Crystal; Case; Theory; Remark; Result
Cu in place of Al at the coincident-lattice interface between the Al-terminated (001) face of θ-CuAl2 and the Ta-terminated (0001) face of WC-type TaN; antisite coverage of 1 per 1.08 nm², lattice matching 3:15 (surface cells), θ = 15°, ε(TaN) = 0.1%, -3.7%; PBEsol; "not checked against measurements; an idealized interface, with no sites tried inside the TaN"; solute binding energy at the most stable site relative to a substitutional site in bulk CuAl2, negative if bound -0.46 eV
θ-CuAl2 with Ta substituted on Al sites at the (112)[1-10] symmetric tilt grain boundary; Al substitutional site, 0.9 Å off the boundary plane, 1 solute/0.83 nm²; r2SCAN; not checked against measurements; energy of the segregated solute minus that of the solute on a substitutional site in bulk CuAl2 -0.50 eV